Ba4GeBr3 (P2/c) by r²SCAN+rVV10 => modulus of rigidity 13.5 GPa, Young's modulus 34.6 GPa, transverse contraction ratio 0.28, calculated density 4.77 g cm⁻³, hydrostatic bulk modulus 26.3 GPa, elastic anisotropy index Aᵁ 3.1
CsHBrF (Pm, No. 6) by r²SCAN+rVV10 => DOS effective mass m_d* of the conduction band 0.39 mₑ, conduction-band effective DOS at 300 K 6.1e+18 per cm³, gap to the next-higher conduction band 0.61 eV, hole effective mass 2.0 mₑ, density-of-states mass m_d* for holes 7.8 mₑ, effective density of states in the valence band at 300 K 5.4e+20 per cm³